Calculated properties

When C14 Ru<sub>2</sub>Y is calculated with r2SCAN, the reflectance (450 nm) is 61 %, the reflectance (550 nm) is 65 %, the reflectance (633 nm) is 66 % and the reflectance (650 nm) is 67 %.
We ran r2SCAN on orthorhombic In<sub>6</sub>Sc<sub>5</sub>Y (Immm, No. 71) and found that its largest spin moment within a sphere is 0.41 μB.
We ran r2SCAN on monoclinic AmAl<sub>4</sub>Pr<sub>3</sub>O<sub>12</sub> (C2, No. 5) and found that its electron mass (at 6° from a) is 4.4 m_e, its electron mass (along b) is 14 m_e and its electron mass (at 6° from the normal to the ab plane) is 24 m_e.
We ran r2SCAN on Sr4Ga2Si5 (P2/m) and found that its resistivity times mean free path along worst axis is 34.2 ×10⁻¹⁶ Ω m².
We ran r2SCAN on Ca2PtCuAl4 (Amm2) and found that its width of hyperbolic range is 0.00 eV and its mean interband ε2 from 800 to 2500 nm is 29.
We ran r2SCAN on Pd4Cu3Zn (I4/mmm) and found that its nearest neighbours (Pd–Cu) is 2.58 Å and its nearest neighbours (Pd–Zn) is 2.59 Å.
When rhombohedral BiY<sub>6</sub>O<sub>12</sub> (R-3, No. 148) is calculated with r2SCAN, the mean Bader basin volume (Y) is 12.5 Å³, the mean Bader basin volume (Bi) is 12.8 Å³ and the mean Bader basin volume (O) is 14.7 Å³.
When Ca2Pd2Ag (Immm) is calculated with r2SCAN (remark: metallic, and in good metals electrons carry most of the heat), the electronic thermal conductivity by Wiedemann Franz at 300 K is 100 W/(m K), the bulk over shear modulus is 2.89, the longitudinal sound speed is 4.08 km/s, the transverse sound speed is 1.99 km/s, the mean sound speed is 2.23 km/s, the Debye temperature is 238 K and the minimum lattice thermal conductivity is 0.57 W/(m K).
We ran r2SCAN on V5Mn6Ge (Cmmm) and found that its site moments (Ge) is -0.06 μB.
We ran r2SCAN on Pd4Cu2B (C2/m) and found that its mean interband ε2 from 800 to 2500 nm is 29.
When Na3BaAs2 (Immm) is calculated with r2SCAN with spin–orbit coupling, the r2SCAN gap with the coupling is 1.17 eV.
When triclinic C<sub>9</sub>H<sub>9</sub>N<sub>3</sub>O<sub>2</sub> (P-1, No. 2) is calculated with r2SCAN+rVV10, the elastic constant (C24) is -1.4 GPa, the elastic constant (C25) is -0.1 GPa, the elastic constant (C26) is 1.4 GPa, the elastic constant (C34) is 6.9 GPa, the elastic constant (C35) is 0.5 GPa and the elastic constant (C36) is 0.3 GPa.
When Mg2Ni2Ge (Immm) is calculated with r2SCAN, the resistivity times mean free path along worst axis is 27.5 ×10⁻¹⁶ Ω m².
When Rh2Pt4Sb (C2/m) is calculated with r2SCAN, the interband ε2 (0.5 eV) is 157, the interband ε2 (0.75 eV) is 101, the interband ε2 (1 eV) is 72, the interband ε2 (1.25 eV) is 49, the interband ε2 (1.5 eV) is 39 and the interband ε2 (2 eV) is 28.
When hexagonal MoWMg<sub>2</sub>N<sub>4</sub> (P-6m2, No. 187) is calculated with r2SCAN, the hole mass (in the ab plane) is 0.32 m_e and the hole mass (along c) is 1.2 m_e.
When monoclinic Al<sub>5</sub>AgTe<sub>8</sub> (C2, No. 5) is calculated with r2SCAN+rVV10, the electron mass (along c) is 0.15 m_e, the electron mass (along b) is 0.39 m_e and the electron mass (along a) is 0.40 m_e.